gas-phase reaction MoOCl3 → MoOCl2 + Cl; a collision-limit estimate on CCSD(T)//PBE0-D3(BJ) with Lindemann falloff (remark: not checked against measurements); log10 of an upper bound on the rate constant in s⁻¹ (300 °C, in 100 Pa of N2) -12.8
gas-phase reaction Al(N(CH3)2)Cl2 → AlCl2 + N(CH3)2; a collision-limit estimate on ωB97M(2)//PBE0-D3(BJ) with Lindemann falloff (remark: not checked against measurements); log10 of an upper bound on the rate constant in s⁻¹ (300 °C, in 100 Pa of N2) -16.2
gas-phase reaction Mo(N(CH3)2)4 → Mo(N(CH3)2)3(CH3N) + CH3; a collision-limit estimate on ωB97M-V//PBE0-D3(BJ) with Lindemann falloff (remark: not checked against measurements); log10 of an upper bound on the rate constant in s⁻¹ (300 °C, in 100 Pa of N2) 2.5
gas-phase reaction MoCl3 → MoCl2 + Cl; a collision-limit estimate on ωB97M-V//PBE0-D3(BJ) with Lindemann falloff (remark: not checked against measurements); log10 of an upper bound on the rate constant in s⁻¹ (300 °C, in 100 Pa of N2) -21.2
gas-phase reaction CH2CHCHCH2 → CH2CHCCH2 + H; a collision-limit estimate on ωB97M(2)//PBE0-D3(BJ) with Lindemann falloff (remark: not checked against measurements); log10 of an upper bound on the rate constant in s⁻¹ (300 °C, in 100 Pa of N2) -21.0
the gas-phase reaction Zn(C2H5)(acac) → Zn(C2H5) + acac, acac: acetylacetonate; a collision-limit estimate on ωB97M-V//PBE0-D3(BJ) with Lindemann falloff (remark: not checked against measurements); log10 of an upper bound on the rate constant in s⁻¹ (300 °C, in 100 Pa of N2) -16.5
gas-phase reaction cod → cyclo[CCH2CH2CHCHCH2CH2CH] + H, cod: 1,5-cyclooctadiene; a collision-limit estimate on PBE0-D3(BJ) with Lindemann falloff (remark: not checked against measurements); log10 of an upper bound on the rate constant in s⁻¹ (300 °C, in 100 Pa of N2) -20.8
gas-phase reaction Ni(Me-amd)2 → NiH(Me-amd) + CH3NC(CH3)NCH2, Me-amd: N,N'-dimethylacetamidinate; transition-state theory on CCSD(T)//ωB97M-V with Lindemann falloff (remark: the same calculation in ωB97M-V missed its lab check on main-group rates; the saddle lies below the separated products; a large T1 diagnostic; a ground state's spin is unsure; a bond opens before this saddle, over an unknown barrier; the products need a change of spin); log10 of an upper bound on the rate constant in s⁻¹ (300 °C, in 100 Pa of N2) -6.2
gas-phase reaction AlH2(hfac) → AlH2 + hfac, hfac: hexafluoroacetylacetonate; a collision-limit estimate on r2SCAN-D4//PBE0-D3(BJ) with Lindemann falloff (remark: not checked against measurements); log10 of an upper bound on the rate constant in s⁻¹ (300 °C, in 100 Pa of N2) -31.1
gas-phase reaction Al(iPr-amd)(C2H5)2 → Al(CH3CH(CH3)NC(CH3)NCHCH3)(C2H5)2 + CH3, iPr-amd: N,N'-diisopropylacetamidinate; a collision-limit estimate on r2SCAN-D4//PBE0-D3(BJ) with Lindemann falloff (remark: not checked against measurements); log10 of an upper bound on the rate constant in s⁻¹ (300 °C, in 100 Pa of N2) -5.9
gas-phase reaction AlH2F → AlH2 + F; a collision-limit estimate on CCSD(T)//PBE0-D3(BJ) with Lindemann falloff (remark: not checked against measurements); log10 of an upper bound on the rate constant in s⁻¹ (300 °C, in 100 Pa of N2) -46.9
gas-phase reaction CH3CH(CH3)NCCH2 → CH3CHCH3 + CH2CN; a collision-limit estimate on r2SCAN-D4//PBE0-D3(BJ) with Lindemann falloff (remark: not checked against measurements); log10 of an upper bound on the rate constant in s⁻¹ (300 °C, in 100 Pa of N2) 0.7
gas-phase reaction Sc(N(CH3)2)3 → Sc(N(CH3)2)2(CH3N) + CH3; a collision-limit estimate on ωB97M(2)//PBE0-D3(BJ) with Lindemann falloff (remark: not checked against measurements); log10 of an upper bound on the rate constant in s⁻¹ (300 °C, in 100 Pa of N2) -11.4
gas-phase reaction Ru(MeCp)2 → Ru(MeCp) + MeCp; a collision-limit estimate on r2SCAN-D4//PBE0-D3(BJ) with Lindemann falloff (remark: not checked against measurements); log10 of an upper bound on the rate constant in s⁻¹ (300 °C, in 100 Pa of N2) -29.3
gas-phase reaction cyclo[C(CH2CH3)(SiH3)CHCHCHCH] → EtCp + SiH3; a collision-limit estimate on ωB97M(2)//PBE0-D3(BJ) with Lindemann falloff (remark: not checked against measurements); log10 of an upper bound on the rate constant in s⁻¹ (300 °C, in 100 Pa of N2) -7.0
gas-phase reaction Zn(C2H5)I → Zn(C2H5) + I; a collision-limit estimate on PBE0-D3(BJ) with Lindemann falloff (remark: not checked against measurements); log10 of an upper bound on the rate constant in s⁻¹ (300 °C, in 100 Pa of N2) -13.1
gas-phase reaction BHI2 → BI2 + H; a collision-limit estimate on ωB97M(2)//PBE0-D3(BJ) with Lindemann falloff (remark: not checked against measurements); log10 of an upper bound on the rate constant in s⁻¹ (300 °C, in 100 Pa of N2) -25.9
gas-phase reaction TiBr4 → TiBr3 + Br; a collision-limit estimate on ωB97M-V//PBE0-D3(BJ) with Lindemann falloff (remark: not checked against measurements; unsure, as CCSD(T) disagrees); log10 of an upper bound on the rate constant in s⁻¹ (300 °C, in 100 Pa of N2) -9.1
gas-phase reaction MoO2(acac)2 → MoO(acac)2 + O, acac: acetylacetonate; a collision-limit estimate on ωB97M-V//PBE0-D3(BJ) with Lindemann falloff (remark: not checked against measurements; unsure, as CCSD(T) disagrees; a ground state's spin is unsure; the products need a change of spin); log10 of an upper bound on the rate constant in s⁻¹ (300 °C, in 100 Pa of N2) -26.8
gas-phase reaction SiCl3N(C(CH3)(NCH(CH3)2))(CH(CH3)2) → SiCl3N(C(CH3)(NCHCH3))(CH(CH3)2) + CH3; a collision-limit estimate on ωB97M-V//PBE0-D3(BJ) with Lindemann falloff (remark: not checked against measurements); log10 of an upper bound on the rate constant in s⁻¹ (300 °C, in 100 Pa of N2) -9.6
gas-phase reaction Ru(CO)5 → Ru(CO)4 + CO; a collision-limit estimate on PBE0-D3(BJ) with Lindemann falloff (remark: not checked against measurements); log10 of an upper bound on the rate constant in s⁻¹ (300 °C, in 100 Pa of N2) 4.4
gas-phase reaction AlH(CH3)I → Al(CH3)I + H; a collision-limit estimate on CCSD(T)//PBE0-D3(BJ) with Lindemann falloff (remark: not checked against measurements); log10 of an upper bound on the rate constant in s⁻¹ (300 °C, in 100 Pa of N2) -15.5
gas-phase reaction SiBr(CH3)3 → Si(CH3)3 + Br; a collision-limit estimate on CCSD(T)//PBE0-D3(BJ) with Lindemann falloff (remark: not checked against measurements); log10 of an upper bound on the rate constant in s⁻¹ (300 °C, in 100 Pa of N2) -21.3
the gas-phase reaction MoO2I2 → MoO2I + I; a collision-limit estimate on r2SCAN-D4//PBE0-D3(BJ) with Lindemann falloff (remark: not checked against measurements); log10 of an upper bound on the rate constant in s⁻¹ (300 °C, in 100 Pa of N2) -11.4